fluorinated Y₂O₃(111) surface of the bixbyite phase at a F coverage of 3.1 nm⁻², reaction Y* + 3 F* + 3 Si(CH3)3(OCH3)(g) → Y vacancy + Y(OCH3)3(g) + 3 SiF(CH3)3(g) at a top Y atom (originally bonded to 3 O and 3 F), periodic surface cell, 1.94 nm² in area
functional: ωB97M-V//r²SCAN+rVV10
remark: r2SCAN+rVV10 missed its lab check on which materials etch
total reaction energy per atom removed: 9.19 eV

hydroxylated monoclinic HfO2(001), with 7.6 bridging OH per nm², C atom (in C5HF6O2; bonded to 3 F and C; one of 2 alike) of reacted hexafluoroacetylacetone (enol) (split into C5HF6O2 (on Hf) and H (on O)), coverage 0.95 per nm²
functional: r²SCAN ΔSCF on r²SCAN+rVV10 geometries
remark: its lab check passed, but had no case like this; other products may be lower
C 1s binding energy (referenced to the vacuum level of the adsorbate-free surface, calibrated to one measured line): 297.31 eV